Computed values

r²SCAN gives a neutral selenium-site vacancy (next to 1 Cu, 2 Sc and 1 Zr) in orthorhombic ScCuZrSe₄ in Imma (28-atom supercell) an average displacement of first-nearest-neighbor atoms away from the defect site of 0.428 angstrom and a maximum host-atom displacement of 0.747 angstrom.

r²SCAN gives Na3Cu3P2S8 in P1 (remark: doubtful) a direction-averaged hole mass mh (harmonic mean) of 1.162 m0.

HSE predicts that tetragonal Ir₈Co in I4/mmm has a calculated band gap of 0.00 eV.

r²SCAN+D4+SOC gives P substituting for As (site 1 of 3) in In3Ga2AlAs6 in P1 (1 in 18) (remark: doubtful: it includes the strain energy of another functional's geometry) a substitutional energy of -0.03 eV.

DFT-LDA predicts that cubic AgInBi(110) surface in F-43m (thickness t = 9.6 Å) has a vacuum work function of 4.38 eV.

vdW-DF-cx predicts that a neutral nitrogen-site vacancy (site 2 of 4) in monoclinic Y₄Sc₃InN₈ in P2/m (32-atom supercell) has a calculated largest gap near EF of 0.460 eV and a calculated energy gap between occupied and unoccupied states of 0.000 eV.

r²SCAN gives a (10-11) film of Ta6Al7 (about 13 Å thick, with Ga for the outermost Al) a vacuum work function of 3.98 eV.

HSE predicts that antimony incorporated on the silicon sublattice in monoclinic Gd₂Si₂O₇ in C2/m (substituted fraction x = 1/6) (remark: doubtful: it includes the strain energy of another functional's geometry) has a substitutional energy of 7.04 eV.

HSE gives tetragonal Ti₃Au₄Al in I4/mmm (remark: doubtful: the cells may be in different spin or electronic states, so their differences needn't come from the stated change) a net magnetic moment μ of 0.25 μB per atom.

OFR2 predicts that the neutral strontium self-interstitial in orthorhombic SrCu in Pnma (in the strontium-rich limit, using a cell of 32 atoms) (remark: doubtful: it includes the strain energy of another functional's geometry) has an E_f of 1.88 eV.

GGA-PBEsol predicts that trigonal Zr₃TiPd₁₂ in P-3m1 has a formation energy from the elements of -0.81 eV atom⁻¹.

Experiment gives Se (P3121) a mean surface energy of 0.291 J/m² (sessile drop). HSE gives the (111) surface of Se in Pm-3m (12.9 Å film) (remark: doubtful: it includes the strain energy of another functional's geometry) an E_surf of 0.27 J/m2.

vdW-DF-cx predicts that orthorhombic RhPd₅(010) surface in Cmmm (thickness t = 17.4 Å) has a vacuum work function of 5.22 eV.

GGA-PBEsol predicts that orthorhombic Sc₄CS₃ in Cmmm has a cell volume per atom of 16.0 A^3/atom.

HLE17 predicts that SrHfIr2Al in I-4m2 has a calculated band gap of 0.00 eV.

HSE predicts that tetragonal Y₂SiGeO₇ in P4₃ has a crystallographic density Dx of 4.680 g/cc, a ⟨dNN⟩ of 1.778 angstrom, an a-axis lattice constant of 6.725 angstrom, a lattice constant c of 12.26 angstrom, a mean nearest-neighbour (NN) distance of germanium for a coordination number of 4 of 1.752 angstrom and a mean nearest-neighbour (NN) distance of silicon for a coordination number of 4 of 1.638 angstrom.